Crystal	Space group	Case	Functional	Remark	Surface energy [J/m^2]
Gd4PbSb2	I-42d	(112) surface	r2SCAN+rVV10	-	1.2
ZrCl(0001) surface	R-3m	-	r2SCAN+D4	-	0.1
MAX-phase Zr2GaC(10-10) surface	-	-	r2SCAN	-	1.7
BaZn2O3(001) surface	Cmcm	-	r2SCAN	-	0.8
Pt3Cd(110) surface	Cmmm	-	r2SCAN	-	1.4
La2MgAl7	P-4m2	(112) surface	r2SCAN	-	0.8
Sc2CuGa3(111) surface	Pmm2	-	r2SCAN	-	1.2
Sr3Nb2O7(001) surface	Cmcm	-	r2SCAN	perhaps lowered by a distortion	1.1